Calculated properties

double perovskite cesium sodium iron chloride [Fm-3m, No. 225] by r2SCAN+U+rVV10 shifted to the HSE06 gap => threshold energy for direct absorption of 10 per micrometer 3.52 eV, absorption coefficient at 589 nm from direct transitions 0.00 per μm, photovoltaic efficiency limit of a 0.5 μm film from direct optical transitions 2.3 %
ordered Na0.25Li0.75MgF3 [Im-3, No. 204] by r2SCAN shifted to the HSE06 gap => threshold energy for direct absorption of 10 per micrometer 10.11 eV, absorption coefficient at 589 nm from direct transitions 0.00 per μm, photovoltaic efficiency limit of a 0.5 μm film from direct optical transitions 0.0 %
Ni3B7O13I [F-43c] by r2SCAN+U shifted to the HSE06 gap => threshold energy for direct absorption of 10 per micrometer 4.01 eV, absorption coefficient at 589 nm from direct transitions 0.00 per μm, photovoltaic efficiency limit of a 0.5 μm film from direct optical transitions 0.0 %
ordered ZrI1.5Cl1.5 [Amm2, No. 38] by r2SCAN+rVV10 shifted to the HSE06 gap => threshold energy for direct absorption of 10 per micrometer 0.98 eV, photovoltaic efficiency limit of a 0.5 μm film from direct optical transitions 24.6 %
cubic terbium(III) oxide by r2SCAN shifted to the HSE06 gap => threshold energy for direct absorption of 10 per micrometer 6.29 eV, absorption coefficient at 589 nm from direct transitions 0.00 per μm, photovoltaic efficiency limit of a 0.5 μm film from direct optical transitions 0.0 %
SrLaNiTaO6 [F-43m, No. 216] by r2SCAN+U shifted to the HSE06 gap => threshold energy for direct absorption of 10 per micrometer 5.68 eV, absorption coefficient at 589 nm from direct transitions 0.00 per μm, photovoltaic efficiency limit of a 0.5 μm film from direct optical transitions 0.0 %
cesium potassium ytterbium bromide (Cs2KYbBr6) [Fm-3m, No. 225] by r2SCAN+rVV10 shifted to the HSE06 gap => threshold energy for direct absorption of 10 per micrometer 3.36 eV, absorption coefficient at 589 nm from direct transitions 0.00 per μm, photovoltaic efficiency limit of a 0.5 μm film from direct optical transitions 6.0 %
Ca2N2I [C2/c] by r2SCAN shifted to the HSE06 gap => threshold energy for direct absorption of 10 per micrometer 1.40 eV, photovoltaic efficiency limit of a 0.5 μm film from direct optical transitions 26.2 %
Rb2AuBr5 [I4mm] by r2SCAN+rVV10 shifted to the HSE06 gap => threshold energy for direct absorption of 10 per micrometer 1.62 eV, photovoltaic efficiency limit of a 0.5 μm film from direct optical transitions 31.0 %
K2Tl2S3 [C2/m] by r2SCAN+rVV10 shifted to the HSE06 gap => threshold energy for direct absorption of 10 per micrometer 1.35 eV, photovoltaic efficiency limit of a 0.5 μm film from direct optical transitions 25.5 %
potassium lead uranium oxide (K4PbU3O12) [Im-3m, No. 229] by r2SCAN shifted to the HSE06 gap => threshold energy for direct absorption of 10 per micrometer 4.22 eV, absorption coefficient at 589 nm from direct transitions 0.00 per μm, photovoltaic efficiency limit of a 0.5 μm film from direct optical transitions 0.0 %
Mg4P6ON12 [I-43m, No. 217] by r2SCAN shifted to the HSE06 gap => threshold energy for direct absorption of 10 per micrometer 6.79 eV, absorption coefficient at 589 nm from direct transitions 0.00 per μm, photovoltaic efficiency limit of a 0.5 μm film from direct optical transitions 0.0 %